compound & case & functional & remark & potential energy of interaction with the atoms 3.5 Å apart [eV] \\
\hline
isolated system of one neutral argon atom and one neutral lutetium atom & lowest state found, referenced to the free atoms & scalar-relativistic r2SCAN & not checked against measurements & 0.043 \\